+0.5%-strained Si(111) with a mixed 2:1 I/H termination by PBEsol -> E$_{graft}$ -0.444 eV per site